r²SCAN+rVV10, against HSE06's band edges predicts that the Li<sub>Zn</sub> defect in Cs<sub>2</sub>CdZn<sub>5</sub>O<sub>7</sub> [Pmn2<sub>1</sub>] has an acceptor ionisation energy (E<sub>A</sub> − E<sub>V</sub>) of 0.70 eV and a distance of the deepest charge transition level from the closer band edge of 0.70 eV. r²SCAN gives Ba3O2(SO4) [Cmc21] an enthalpy of formation of -2.53 eV atom⁻¹. r²SCAN predicts that a (112) slab of Al<sub>3</sub>O<sub>4</sub>(OH) [Cc] has a specific surface energy of 1.79 J m⁻². r²SCAN predicts that Ti<sub>2</sub>AlC [R-3m] has a ρ<sub>calc</sub> of 4.04 g/cc, a decomposition energy (negative if stable) of 80 meV atom⁻¹, an atomization energy per atom of 5.86 eV atom⁻¹ and a total DOS at the Fermi energy of 0.45 per eV per atom. Measurements on Ti2AlC (P63/mmc) find a density of 4 g/cm³ (polycrystal, 298 K). r²SCAN gives K<sub>3</sub>YH<sub>6</sub> [P2<sub>1</sub>/c] a ρ<sub>calc</sub> of 1.76 g/cc, a decomposition energy (negative if stable) of 99 meV atom⁻¹ and an atomization energy per atom of 2.43 eV atom⁻¹. r²SCAN gives Nb8Co2Al9 [P-6m2] an average energy of a set of vacancies of 2.51 eV. r²SCAN gives Zn3AlAsSe3 [C2221] a shear modulus of 33 GPa and a Young's modulus E of 85 GPa. r²SCAN+rVV10 predicts that Rb<sub>2</sub>SrSb<sub>4</sub>O<sub>12</sub> [R-3] has a theoretical bandgap of 3.60 eV.